[HISS] regular As-As bond with added H and F near the interface of Al2O3 on As-terminated In0.5Ga0.5As(001), 1.2 Å into the In0.5Ga0.5As from interface 1, the upper As-terminated (001) face of In0.5Ga0.5As against Al2O3 (remark: one site in one model; one charge is only metastable; the defect moves or rebonds away from this site; includes a wider rearrangement of the stack; the same calculation in HSE06 missed its lab check): transition level above valence band of In0.5Ga0.5As (+2/+1) = -0.19 eV